Computed values

formula	case	theory	remark	N_p↑ − N_p↓ in the atom's PAW sphere [electrons]
monoclinic HfO₂	hafnium vacancy (V_Hf), charge -1, spin 1/2, about C1 symmetry, nucleus: O with 3 Hf at 2.06 to 2.09 Å, 2.89 Å from the atom with the most spin	HSE06 hybrid DFT	the state is in doubt	0.011